Compound  Space group  Case  Functional  Remark  Result
La4Ni3O8  Fmmm  O-site Cl (ClO) (site 1 of 3), 1 in 16  DFT-r2SCAN  doubtful: the cells may be in different spin or electronic states, so their differences needn't come from the stated change  total magnetic moment per cell 4.973 Bohr magnetons
half-Heusler ZrNiBi  -  (110) facet, 4.4 Å film  r2SCAN+rVV10  -  calculated band-gap energy 0.00 eV
hexagonal GeSe  -  Ge-site Au (AuGe) (site 1 of 2), 1 in 16  DFT (LDA)  doubtful: it includes the strain energy of another functional's geometry  substitution energy 0.59 eV
RbMgMnCl6  C2  -  DFT-r2SCAN  -  formation energy -1.84 eV per atom
LaC8  P6/mmm  (10-11) facet, 9.5 Å film  DFT (LDA)  -  work function φ 2.27 eV
HfZrCoAs  P21/m  -  DFT-PBEsol  without LO-TO splitting  highest Γ-point phonon frequency 252 cm-1
TiNb3C2P2  P3m1  P-site Bi (BiP) (next to 3 Nb and 3 Ti), 1 in 8  optB88-vdW  -  electronic DOS in a window of about ±0.4 eV centered on the Fermi energy 0.311 states/eV per atom
Ag2GeS2Te  Imm2  (100) facet, 4.1 Å film  DFT-r2SCAN  -  surface energy σ 0.25 J/m^2